SrMg2PtSi (space group I4mm), (100) surface, 6.6 Å film; GGA-PBEsol; surface energy per unit area: 1.10 J/m²
Mn2LaSiN (space group Cmcm), (100) surface plane, 5.7 Å film; N12 (remark: not the ground state); DOS near EF (about ±0.2 eV): 0.897 states/eV per atom; electron spin polarization in an energy window around EF: -15.86 %; maximum local spin moment: 2.072 Bohr magnetons
Ti2RuSi2, (100) film, about 9 Å thick (on the ordered crystal's own axes), with Ta for the outermost Ti; GGA-PBEsol; DOS near EF (about ±0.2 eV): 0.510 states/eV per atom
MoCo5 (space group P-62m), (10-10) surface, 15.1 Å film; r²SCAN (remark: doubtful); work function: 4.54 eV
HfGeO4 (space group P4/nbm); r²SCAN; electron band mass: 1.03 mₑ
Ba3Pd2Ge4 (space group C2/m); MACE-MPA-0 (machine-learned potential); bulk elastic modulus: 45 GPa
Ga2MgSe2Te2 (space group C2), Li-for-Mg substitution, 1 in 5; LDA (remark: doubtful: it includes the strain energy of another functional's geometry); energy of substitution: 0.85 eV
AgRhP2O8 (space group P-1), neutral Ag-on-P antisite, 36-atom cell, from the pure elements; SevenNet-0 (machine-learned potential); defect formation energy: 9.70 eV
PtS2Cl2 (space group C2/m), sheet, 4 layers; HISS; E_vac − E_CBM: 6.05 eV
SnCs2Br4I2 (space group I4/mmm); PET-OMAD-S (machine-learned potential); bulk elastic modulus: 11 GPa
Rh2Ru (space group I4/mmm), (001) surface plane, 5.7 Å film; MS-PBEl (remark: doubtful: it includes the strain energy of another functional's geometry); surface energy per unit area: 2.51 J/m²
Na2Pb2S3 (space group P-1); HSE; calculated largest energy gap near the Fermi level: 1.908 eV; calculated energy gap between occupied and unoccupied states: 1.908 eV
In5Ga3P8 (space group Cm), neutral O interstitial, 32-atom cell, from the pure elements; GGA-PBEsol; defect formation energy: -1.69 eV
InZr2N (space group P6_3/mmc), Si-for-In substitution, 1 in 8; HSE; energy of substitution: 0.32 eV
SiBi4Se7 (space group P-3m1); HSE; calculated largest energy gap near the Fermi level: 0.793 eV; calculated energy gap between occupied and unoccupied states: 0.793 eV
MnRhSb (space group F-43m), (110) surface, 8.5 Å film; WC; work function: 4.46 eV
Ca2Cu4Si3P (space group P4mm); TM; DOS near EF (about ±0.4 eV): 0.266 states/eV per atom
ZrS3 (space group P21/m), Co substituting for Zr, 1 in 8; LDA (remark: doubtful: the moment doesn't fit the electron count, so bands are partly filled on this k-mesh); calculated largest energy gap near the Fermi level: 0.432 eV; calculated energy gap between occupied and unoccupied states: 0.000 eV; vs expt.: undoped ZrS3 (ZrSe3 type, P21/m): optical gap 2.08 eV (single crystal, indirect exciton gap, E perpendicular to b, optical absorption)
GaNi6W (space group P4/mmm), Al-for-Ga substitution, 1 in 4; r²SCAN; energy of substitution: -0.52 eV
orthorhombic CuGeO3 (space group Pmma), Ni substituting for Ge, 1 in 6; rVV10 (remark: not the ground state); net spin magnetization integrated over the cell: 2 Bohr magnetons; maximum local spin moment: 1.505 Bohr magnetons
TaRuFeAl (space group F-43m), (110) surface, 12.7 Å film; PET-OMat-S+D3(BJ) (machine-learned potential); surface energy per unit area: 3.32 J/m²
Ni2PdPtFe6 (space group P4mm), (110) surface plane, 5.6 Å film; r²SCAN; net magnetization: 2.06 Bohr magnetons per atom
RuRhCoAl (space group P3m1), (11-20) surface, 5.4 Å film; r²SCAN; ⟨dNN⟩: 2.447 Å; film thickness (nucleus to nucleus): 4.293 Å; shortest interatomic distance d_min: 2.375 Å
Hg3Cd3MgS7 (space group P1), Sb-for-Hg substitution (site 1 of 3), 1 in 6; r2SCAN+D3(BJ)+SOC (remark: doubtful: it includes the strain energy of another functional's geometry); energy of substitution: 1.74 eV